Computed values

ZB InP, In-site Cr (Cr$_\text{In}$), uncharged, 3 unpaired e⁻ | HSE06 (partly with r²SCAN force constants) + T-matrix and Boltzmann transport (remark: the same calculation in r2SCAN missed its lab check; leaves out scattering by the defect's spin or reorientation; rough, as it's largely extrapolated to long waves; rough, as its electronic state depends on the k-points; rough, as an atom is too loosely held to be harmonic) | phonon thermal conductivity at 300 K and a defect density of 1 × 10²¹ cm⁻³ 1.74 W/(m K)
wurtzite AlN (P63mc), interstitial Ni, charge +1, 1 unpaired electron, no free-carrier scattering, 1e20 defects/cm³ | r²SCAN + T-matrix and Boltzmann transport (remark: this method missed its lab check on dopants that give free carriers; the defect's scattering is probably a little low; leaves out scattering by the defect's spin or reorientation) | in-plane (⊥ c) lattice thermal conductivity at 300 K 114 W/(m K) | κ$_{ph}$(300 K) along c 116 W/(m K)
beta-Ga$_2$O$_3$, Al interstitial defect (Al$_\text{i}$), defect charge +3, conc. 1E20 cm-3, w/o free-carrier scattering, directional avg. | PBEsol (partly with r²SCAN force constants) + T-matrix and Boltzmann transport (remark: the same calculation in r2SCAN missed its lab check on dopants that give free carriers; the defect's scattering is probably a little low) | κ$_L$ (300 K, massless defect, IFC perturbation only) 11.4 W/(m K)
ZnInGaO$_4$ (R3m, #160), O-site As (As$_\text{O}$), direction-averaged, ordered crystal model, O site in a 1 Ga/3 Zn coordination shell, defect charge q = -1, N$_{def}$ = 1×10^20 cm^-3, phonon-electron scattering omitted | r²SCAN + T-matrix and Boltzmann transport (remark: this method missed its lab check on dopants that give free carriers; the change in the bonds probably reaches beyond the atoms calculated; the real, disordered material conducts heat much less well) | lattice thermal conductivity at 300 K with defect scattering from the mass difference only 22.3 W/(m K)